ωB97X-D3(BJ) gives gaseous GeCl3(NC4H8)⁺ (doublet, cation of: trichloro(pyrrolidino)germane) a q<sub>Hirshfeld</sub>(Ge) of 0.50 e, a Hirshfeld net atomic charge on each chlorine of -0.03 e, a Hirshfeld charge on the pyrrolidino ligand of 0.58 e, a Hirshfeld spin density on Ge of 0.03, a Hirshfeld ρ<sub>s</sub> per Cl atom of 0.00 and a Hirshfeld spin population on the pyrrolidino ligand of 0.95.
PBEsol (partly with r2SCAN force constants) + T-matrix and Boltzmann transport predicts that Be<sub>Ge</sub> in zincblende GeSi (ordered structure, -2 charge state, defect concentration 1×10²⁰ cm⁻³, 300 K, RTA, electron-phonon scattering neglected) (remark: the same calculation in r2SCAN missed its lab check on dopants that give free carriers; from a small supercell, whose images affect the defect strongly; the real, disordered material conducts heat much less well) has a frequency at which the cumulative κ<sub>L</sub> reaches 50% of its total of 1.6 THz and a phonon MFP Λ at κ<sub>cum</sub>/κ<sub>L</sub> = 50% of 820 nm.
HSE06 gives Au<sub>Si</sub>–Sb<sub>Si</sub> in diamond cubic Si (No. 227) (net magnetization 1 μB (q = +1), 2 μB (q = 0)) (remark: the spin is unsure; such energies were too low in their lab check) an E<sub>em</sub>^vert (e⁻ capture, initial q = +1) of 0.72 eV, a vertical electron photoionization energy of the defect in charge state 0 of 0.96 eV, a photon energy of vertical emission on hole capture at charge 0, if radiative of 0.18 eV and a Franck-Condon photoionization energy for hole release from charge +1 of 0.41 eV.
r2SCAN+rVV10 gives bare Al(100) following oxygen adsorption, 0.8 × 10¹⁴ cm⁻² O added (A = 1.27 nm² per surface cell) (remark: a rebuilt layer, which a real surface needn't reach; from a provisional projection) an ICOHP_avg,before of retained Al–Al back bonds for surface Al that ends up bonded to 1 added O of -2.17 eV and a post-modification mean ICOHP of surviving Al-Al back bonds at surface Al bonded to 1 added O of -1.73 eV.
r2SCAN predicts that a Ga atom (bonded to 4 O; 3.62 Å from the defect) at an O vacancy holding one H (charge +1; as H on metal; the missing O was bonded to 2 In and 2 Ga; nearest metals Ga at 1.8 Å, In at 2.1 Å, Ga at 2.3 Å, In at 2.5 Å and In at 3.6 Å) in amorphous InGaZnO4 (cooled at 270 K/ps) (remark: such values missed their lab check; a learned potential made the glass) has a NQCC C_Q for Ga-71 of 18.6 MHz and a quadrupole asymmetry parameter η of 0.64.
RPBE ΔSCF on r2SCAN+rVV10 geometries predicts that a surface Co atom (bonded to 7 Si, and to N of the adsorbate; 0.5 Å below the adsorbate-free surface's top heavy atom) beside intact adsorbed NH2 on bare CoSi<sub>2</sub>(111) slab whose topmost trilayer is Si–Co–Si (adsorbed at a surface density of 0.91 × 10¹⁴ per cm²) (remark: its lab check passed, but had no case like this) has a Co 2p3/2 BE shift from the substrate signal of -0.21 eV.
ωB97M-V//ωB97X-D3(BJ) predicts that the gas-phase dissociation CoF(CO)3⁻ → Co(CO)3 + F⁻ (remark: not checked against measurements) has a D(0 K) of 2.38 eV.
DD-r2SCAN predicts that Cu on Hf's site in monoclinic HfO2 (P21/c) (in its lowest form at each charge) (remark: the spin is unsure; the supercell may bias an open shell's anisotropy; not checked against measurements) has a lowest diagonal component of the elastic dipole tensor in its principal axes, for charge state -1 and a Fermi level at the valence band edge (positive if it swells the crystal) of -11.1 eV, a second-largest principal value of the elastic dipole tensor P<sub>ij</sub> at q = -1 with the Fermi level at the valence band edge (positive sign for expansion) of -2.3 eV and a P<sub>max</sub>(q = -1, E<sub>F</sub> = E<sub>VBM</sub>), largest eigenvalue of the elastic dipole tensor (positive = expansion) of 2.0 eV.
HSE06 gives polar orthorhombic (Pca21) ZrO2 with Yb on 12.5% of the cation sites and compensating vacancies on 3.12% of the O sites (stress-free, one quasi-random Zr28Yb4O62 cell) (remark: not checked against measurements; the polar phase is strongly distorted; uncertain, as one strain is very soft) a K<sub>VRH</sub> of 200 GPa and a Hill average of the shear modulus, μ<sub>H</sub> of 84 GPa.
r2SCAN+rVV10 predicts that lone gold adatom on suspended monolayer 1H-WS<sub>2</sub> with one W and three of its coordinating S atoms missing, cut from the upper surface (as adsorbed, bottom-side approach) (remark: this method missed its lab check) has an atom height above the monolayer mid-plane of -2.00 Å.
optB88-vdW//rev-vdW-DF2 predicts that Ir(PF<sub>3</sub>)<sub>3</sub>* → Ir(PF<sub>3</sub>)<sub>2</sub>* + PF<sub>3</sub>* on Al/Ir-terminated IrAl(110) (remark: this method puts whole depositions too far uphill) has an energy change of the surface reaction, each species adsorbed on its own of -0.94 eV.
harmonic transition-state theory on rev-vdW-DF2 predicts that *AlHCl → *AlH + *Cl over Rh(111) (remark: this method missed its lab check on barriers; the barrier may be far too high, as the path may not begin at the reactant's lowest pose) has a log₁₀(k_−1/s⁻¹), reverse step, per site with θ = 1 for each reacting adsorbate, T = 300 °C of 9.9.
ωB97M-V//ωB97X-D3(BJ) gives the ZnF + OH dissociation channel of the isolated ZnF(OH) molecule (remark: not checked against measurements) an energy required to break the bond at T = 0 K of 4.11 eV.
B3LYP-D4/C-PCM with 12 explicit outer waters predicts that the monocation [Ru(CH<sub>2</sub>N<sub>5</sub>)(H<sub>2</sub>O)<sub>5</sub>]⁺ in water solution (octahedral, singlet, ligand bound by 1 ring N; ligand, in any protonation state: 5-aminotetrazolate) has a Ru–N(ligand ring) bond length (mean) of 2.014 Å, a mean Ru–O(water) bond distance of 2.161 Å, a number of H-bonds donated by the solute to the outer waters of 9 and a no. of H-bonds accepted from outer H₂O of 8.
B2GP-PLYP-D3(BJ)//ωB97X-D3(BJ) gives gaseous ZrF(NMe2) (name: (dimethylamido)fluorozirconium) (remark: not checked against measurements) an anion vertical detachment energy of 0.72 eV.
r2SCAN predicts that Be-doped antipolar orthorhombic Pbca ZrO<sub>2</sub> with 6.25% Be on the cation sites and 3.12% charge-compensating O vacancies on the O sites (zero stress, one Zr<sub>30</sub>Be<sub>2</sub>O<sub>62</sub> special quasirandom structure (SQS)) (remark: not checked against measurements) has an energy referenced to the polar Pca21 structure of 1.6 meV per formula unit.
r2SCAN+rVV10 gives Pca2₁ ZrO<sub>2</sub> with 3.12% Mg on cation sites, compensated by vacancies on 1.56% of O sites ((001) thin film under -2% biaxial strain, one quasirandom Zr<sub>31</sub>MgO<sub>63</sub> supercell) a crystal volume per cation-sublattice site of 32.98 Å^3, a mean polar displacement of the anions from their fluorite sites of 0.290 Å and a (σ<sub>xx</sub> + σ<sub>yy</sub>)/2 with z along the plane normal, tensile positive of -9.4 GPa.
vdW-DF2 predicts that B<sub>2</sub>H<sub>6</sub> adsorbate on the clean (0001) surface of ruthenium (coverage 0.99 per nm², reacted: split into B2H5 (on Ru) and H (on Ru), 2 B-H bonds opened) has a length of the shortest adsorbate-to-surface B-Ru bond of 2.26 Å.
PBE0-D3(BJ)//ωB97X-D3(BJ) gives gas-phase TaOCl<sub>3</sub> fragmenting into TaCl<sub>3</sub> and atomic oxygen (remark: not checked against measurements; a ground state's spin is unsure) an energy required to break the bond at T = 0 K of 7.99 eV.
scalar-relativistic CCSD(T) gives the isolated neutral H–I diatomic system (lowest-lying state found, measured from the free-atom dissociation limit) (remark: not checked against measurements) an interatomic potential energy U(r) at r = 0.05 Å of 9857.6 eV, an interatomic potential energy U(r) at r = 0.07 Å of 6150.1 eV, an interatomic potential energy U(r) at r = 0.1 Å of 3567.1 eV, an interatomic potential energy U(r) at r = 0.125 Å of 2468.2 eV, an interatomic potential energy U(r) at r = 0.15 Å of 1804.4 eV and an interatomic potential energy U(r) at r = 0.2 Å of 1079.3 eV.
r2SCAN gives one added water molecule (whole or as two hydroxyls) in amorphous In-Ga oxide (In:Ga = 3:1) (at a site beside a void where it rests at charge 0 as two hydroxyls, with O bonded to Ga at 1.97 Å, In at 2.23 Å, In at 2.63 Å, and O bonded to Ga at 1.91 Å, In at 2.28 Å, Fermi level at the conduction band minimum, against water vapour) (remark: a learned potential made the glass; not checked against measurements, and a related check on crystals missed; without dispersion; one site in one model) a defect formation energy E^f[X^q] for q = 0 of -1.15 eV.
PBEsol (partly with r2SCAN force constants) + T-matrix and Boltzmann transport gives S on As's site in zinc-blende InAs (F-43m) (charge +1, no free-carrier scattering, 1e20 defects/cm³, 300 K, relaxation-time approximation) (remark: the same calculation in r2SCAN missed its lab check on dopants that give free carriers; the defect's scattering is probably a little low; the host's gap nearly or wholly closes in this functional) a frequency at which the cumulative κ<sub>L</sub> reaches 50% of its total of 0.96 THz and a phonon MFP Λ at κ<sub>cum</sub>/κ<sub>L</sub> = 50% of 330 nm.
CCSD(T)//ωB97X-D3(BJ) gives the gas-phase dissociative ionization e⁻ + SiH3(vinyl) → SiH3 + C2H3⁺ + 2 e⁻ (remark: not checked against measurements) a thermodynamic threshold energy at 0 K of 12.69 eV.
r2SCAN predicts that off-center C on Al's site in Al2Sc (Fd-3m) (remark: not checked against measurements) has an E<sub>f</sub> − E<sub>f</sub>,min for C sites, Al-rich limit bounded by zero native defect formation energy of 1.63 eV, an E<sub>f</sub> − E<sub>f</sub>,min for C sites, Sc-rich limit bounded by zero native defect formation energy of 0.57 eV and a relative formation energy of C (most stable site = 0) at chemical potentials midway between the two limits of 1.10 eV.
RPBE predicts that isolated Ru(ads) at step B (triangular microfacet) of Ir(111) (remark: the same calculation in r2SCAN+rVV10 missed its lab check on barriers; functionals disagree on its spin) has an upper-terrace diffusion barrier (hopping) of 0.278 eV, a step-edge diffusion barrier (hopping along the step's foot) of 0.673 eV, a downhill hopping barrier across the step, from the upper edge of 0.272 eV, an Ehrlich–Schwöbel barrier via hopping (saddle-point energy at the step minus that on the terrace) of 0.018 eV, an energy barrier for an adatom at the upper step edge to descend by exchange with a step-edge atom of 0.468 eV and a step-edge (Ehrlich–Schwoebel) barrier for interlayer exchange, descent saddle minus terrace saddle of 0.214 eV.
LAK on r2SCAN geometries predicts that a Zn atom (bonded to 4 O; 3.98 Å from the defect) at an O vacancy (charge +2; the missing O was bonded to 2 Ga and 1 Zn; nearest metals Zn at 2.2 Å, Ga at 2.3 Å, Ga at 2.6 Å, Zn at 3.3 Å and Zn at 3.5 Å) in amorphous In-Ga-Zn-O (In:Ga:Zn = 1:2:1) (remark: such values missed their lab check; a learned potential made the glass) has a zinc-67 quadrupolar coupling C_Q of -19.8 MHz.
LAK ΔSCF on r2SCAN geometries predicts that an O atom (neighbours Ga at 1.84 Å (which has 4 O), Ga at 1.85 Å (3 O), In at 2.13 Å (6 O); 2.73 Å from the defect) at an O vacancy holding one H (charge +1; as H on metal; the missing O was bonded to 2 Ga and 1 Zn; nearest metals Ga at 1.8 Å, Ga at 2.1 Å, Ga at 3.2 Å, Zn at 3.4 Å and Zn at 3.4 Å) in amorphous In-Ga-Zn oxide (In:Ga:Zn = 1:1:2) (remark: not checked against measurements; a learned potential made the glass; includes a lasting rearrangement of the glass; without the cell's charged background, about 0.2 eV higher per unit of positive charge) has an oxygen 1s core-level binding energy minus its mean value in the film without defects of 0.45 eV.
DD-PBE0 on r2SCAN+rVV10 geometries gives the Ruddlesden–Popper (RP) compound Ca<sub>3</sub>Hf<sub>2</sub>O<sub>7</sub> ((001) film at -2% biaxial strain, space group Cmc21) (remark: not checked against measurements) a computed E<sub>g</sub> of 6.85 eV.
DD-RSH-CAM gives Mg<sub>i</sub> in α-SnO (No. 129) (remark: a lower state may be missing; a further charge may be stable; a charge may not be stable; this method missed its lab check) a highest thermodynamically stable charge state of 2 e.
r2SCAN on HSE06 geometries gives C<sub>O</sub> in wurtzite ZnO (No. 186) (q = +1, S = 3/2, approximately C_3v symmetry) (remark: this charge is never the stable one) an integrated spin density summed over all C sites of 1.88 electrons, an integrated spin density summed over all O sites of 0.64 electrons and an integrated spin density summed over all Zn sites of 0.48 electrons.
r2SCAN+rVV10 gives a 4-atom Sn cluster on TiN(111), with a full layer of NH in the places of the next N (lowest flat-lying form) (remark: a lower flat form between the capping groups may have been missed; an idealized termination) a smallest Sn-Sn separation within the cluster of 2.83 Å, a shortest adsorbate–H(surface) distance of 2.88 Å, a total Bader charge of the cluster of -0.26 e, a sum of the Hirshfeld spin moments of the cluster atoms of 0.4 μB and an adhesion energy from a single-point free-cluster reference at the supported geometry (positive if bound) of 1.26 eV.
optB88-vdW//r2SCAN+rVV10 gives the reaction Ru(dmbd)(CO)3 → Ru(dmbd)(CO)2* + CO (Ru(dmbd)(CO)3 = tricarbonyl(2,3-dimethylbutadiene)ruthenium) at a full inhibitor layer of (dimethylamino)trimethylsilane (bound by SiMe3(NMe2) + H* → SiC3H9* + C2H7N; 2.8 per nm²), less one molecule per cell, on amorphous SiO<sub>2</sub> surface bearing 4.1 OH groups per nm² (slab cell with a surface area of 1.45 nm²) (remark: not checked against measurements; from a constrained structure, not a true saddle; one patch of a glass that a learned potential made; the constraint may raise the top; the slab has a lower form; the true top may be higher) a ΔE‡ relative to the separated reactants of 1.94 eV and a transition-state energy relative to the adsorbed state of 2.80 eV.